We ran PET-OMAD-S (machine-learned potential) on monoclinic SnGe10Si (Pm) and found that its formation enthalpy is 0.0 eV atom⁻¹. When Ag2PdSn (Pm) is calculated with r²SCAN (remark: doubtful: it includes the strain energy of another functional's geometry), the formation enthalpy is -0.1 eV atom⁻¹.